Calculations on a gain peak (mostly the antisymmetric N-H stretch of NH2 bonded to Si) in the infrared difference spectrum (after less before, reacting groups only, field normal to the surface, 20 cm-1 line width) of the step N-H* + HfCl4 → N-HfCl3* + HCl on α-cristobalite SiO$_{2}$(101) with a surface NH$_{2}$ density of 4.9 nm⁻² (supercell cross-section 1.6 nm²) with r²SCAN+rVV10 (remark: not checked against measurements; one of several forms of this termination; the product may have lower forms) yield an IR intensity gain per cell, expressed as a single line of equal peak height of 3.1 km/mol.